DFT results

ZrSe3 (P21/m) by GFN1-xTB (tight binding) (remark: doubtful: it relaxed to a cell whose proportions differ from the given one's by over 8%) => calculated lowest direct bandgap 0.457 eV
C$_{6}$H$_{16}$O$_{14}$ (P-1), at 4 gigapascals by HSE06+D3 => calculated lowest direct bandgap 7.501 eV
Ca$_{3}$MgMo$_{4}$O$_{16}$ (C2), strained +4.5% in shear between [001] and [010] by TASK => calculated lowest direct bandgap 3.606 eV
FeRu3Al12 (Amm2), -2.25% biaxial strain in the (001) plane by HSE06 hybrid DFT => calculated lowest direct bandgap 1.114 eV
Bi$_{2}$S$_{3}$ (P-42$_{1}$c) by sX-LDA => calculated lowest direct bandgap 1.524 eV, 50th-percentile optical transition energy 3.933 eV; vs measured: Bi2S3 (Pnma): smallest direct gap 1.7 eV (electrodeposited film)
Sn4Se3SC4N4F4 (Pm), +1.5% biaxial strain in the (001) plane, other dimensions held by HSE06 hybrid DFT => calculated lowest direct bandgap 3.662 eV
Rb2Ag2HfTe4 (C2/m) by HSE06 hybrid DFT => calculated lowest direct bandgap 0.445 eV
COSe (R3m) by QSGW => calculated lowest direct bandgap 8.303 eV
SiSn (P-4m2) by HSE06 hybrid DFT (remark: doubtful) => calculated lowest direct bandgap 0.224 eV
BaHfO$_{8}$V$_{2}$ (P-3m1) by vdW-DF-C09 => calculated lowest direct bandgap 3.036 eV
AlAsGaP (Pmm2) by HSE06 hybrid DFT => calculated lowest direct bandgap 2.160 eV
Cs$_{3}$F$_{6}$In (I4/mmm), at the lattice parameters of Cs$_{3}$TlF$_{6}$ by HSE06 hybrid DFT => calculated lowest direct bandgap 7.204 eV, 50th-percentile optical transition energy 15.34 eV
Ag$_{2}$AlSScTe$_{3}$ (P1), at the lattice parameters of Ag$_{2}$AlGaSTe$_{3}$ by revTPSS => calculated lowest direct bandgap 1.653 eV
Pt$_{2}$S$_{2}$Se$_{4}$Sn (P-3m1) by HSE06+D3(BJ) => calculated lowest direct bandgap 1.420 eV
baddeleyite O$_{2}$Ti, at the lattice parameters of VO$_{2}$ by DFT (PBEsol) => calculated lowest direct bandgap 2.167 eV; vs measured: unstrained O2Ti (anatase, I41/amd): smallest direct gap 3.5 eV
F$_{6}$MgZr (P4/mmm) by PBE0 => calculated lowest direct bandgap 3.077 eV